At the r2SCAN level, pyrite-type MgSe2 shows a vib. free energy (50 K) of 31 meV/atom, a vib. free energy (100 K) of 27 meV/atom, a vib. free energy (200 K) of 9 meV/atom, a vib. free energy (298 K) of -21 meV/atom, a vib. free energy (600 K) of -155 meV/atom and a vib. free energy (1000 K) of -392 meV/atom.

According to r2SCAN, BaMgZnS3 (Cmcm) has a mean on-site force constant Φii of Ba of 65 N/m, a mean on-site force constant Φii of Mg of 65 N/m, a mean on-site force constant Φii of Zn of 119 N/m and a mean on-site force constant Φii of S of 102 N/m.